| crystal | space group | system | functional | remark | result |
|---|---|---|---|---|---|
| Cu15O16 | P-1 | - | r2SCAN+U+rVV10 | - | energy of formation -0.8 eV per atom |
| Hf4C2O | C2/m | - | r2SCAN | - | elongation of the equilibrium shape 1.04; flatness of the equilibrium shape 1.15; share of the equilibrium shape on its main form of face 46 %; mean surface energy of the equilibrium shape 1.92 J/m²; formation energy of a 5 nm particle -1.177 eV per atom; sphericity of the equilibrium shape 0.87 |
| Ta3AgAl2C | Fd-3m | - | r2SCAN | - | volume 15 Å³ per atom |
| AgBe2AlTe4 | I-4 | - | HSE06 | - | complexity factor of the holes in HSE06 0.8; hole mass in HSE06, in the lightest direction 0.47 mₑ; hole mass in HSE06, in the heaviest direction 0.54 mₑ; least vertical distance from the holes' band to the next, near its edge, in HSE06 0.06 eV; assured complexity factor of the holes in HSE06 0.8; assured density-of-states mass of the holes in HSE06 0.44 mₑ |
| YPd4Cu6Au2 (101) | Immm | - | r2SCAN | - | surface energy 1.5 J/m² |
| NaSn2I4Br | Cmcm | (110) surface | r2SCAN | - | ionization potential 5.8 eV |
| TaWMn2 | Fm-3m | - | PBEsol | - | shear modulus 103 GPa; Young's modulus 275 GPa |
| La3Nb2N6 | I4/mmm | - | r2SCAN | - | energy of formation -1.6 eV per atom |
| Y3Sb5O12 | I213 | - | r2SCAN | - | net moment 0.0 μB per atom |
| MgZn2In4Al3SnSbN12 | P1 | V(N) | a hydrogen-like model (on r2SCAN+rVV10's band mass) | a hydrogen-like estimate | defect's donor level by DD-RSH-CAM, below the conduction-band bottom 0.02 eV; distance of the anion vacancy's deepest level from a band edge, by DD-RSH-CAM 0.02 eV |
| Pb3InTe4 | Pm-3m | - | r2SCAN | - | energy of formation -0.5 eV per atom |
| CsNbTeO6 | Ima2 | - | HSE06 | - | computed band gap 4.2 eV |
| Ca2Hf3O8 (201) | P-1 | - | RPBE | - | adsorption energy of H by RPBE 0.78 eV |
| Zr32BC24N7 | P4/mmm | - | r2SCAN | - | Young's modulus 430 GPa |
| LuTe3 | P21 | - | r2SCAN+D4 | - | density 6.84 g/cm³; energy above competing phases 104 meV/atom; states at Fermi level 0.15 per eV per atom |
| HfIn2SiTe | P4/nmm | - | r2SCAN+rVV10 | - | bulk modulus 59 GPa |